DFT results

| Formula | System | Theory | Remark | Lowest single-hop barrier (charge +2, the vacancy moves) [eV] |
|---|---|---|---|---|
| oxygen vacancy point defect in non-crystalline InGaZnO4 | mean over sites | HSE06 (relaxed in HSE06) | a learned potential made the glass; not checked against measurements | 0.66 |